orthorhombic BaAlInPo4 in I222, No. 23 | r²SCAN | average distance between In and its 4 nearest neighbours: 2.909 Å
Ba3InSe4Cl in I4/mcm, Hg substituting for In, 1 in 4 | r2SCAN+rVV10 | computed largest spacing between adjacent energy levels near the Fermi level: 2.726 eV | computed energy gap between occupied and unoccupied states: 0.000 eV
orthorhombic calcium yttrium telluride CaY2Te3 in Immm, No. 71, (010) surface plane, film thickness 6.1 Å | r²SCAN | surface energy γ: 0.36 J/m²
cubic sodium lanthanum osmium hydride NaLaOsH6 in F-43m, No. 216, barium-on-sodium substitution, sublattice concentration 1/8 | r²SCAN (remark: doubtful: the moment doesn't fit the electron count, so bands are partly filled on this k-mesh) | cell spin magnetic moment: 0.777 μ_B | largest local magnetic moment (spin contribution): 0.026 μ_B
Ba3Sr in P-6m2 | GGA-PBEsol | atomic volume: 56.4 Å³/atom
MoO2Cl2, fluorine-on-oxygen substitution (site 2 of 2) in a sheet, sublattice concentration 1/8 | HSEsol | computed largest spacing between adjacent energy levels near the Fermi level: 1.532 eV | computed energy gap between occupied and unoccupied states: 1.532 eV | cell spin magnetic moment: 1 μ_B
rhombohedral intermetallic Cs2K3CuBi2 in R3m, No. 160 | PET-OMat-S (machine-learned potential) | transverse elastic wave velocity in the polycrystal: 1.113 km/s | Debye temperature from elastic wave velocities: 106.3 K
orthorhombic scandium titanium nitride Sc3TiN4 in Cmmm, No. 65, neutral interstitial nitrogen, 32-atom supercell | r2SCAN+rVV10 | electronic density of states near the Fermi level (within about 0.4 eV): 0.184 states/eV per atom